Simulation summary

Task: estimate the r²SCAN result for a (11-20) slab of O3-type sodium chromium disulfide (7.1 Å thick layer).
Answer: IP 4.57 eV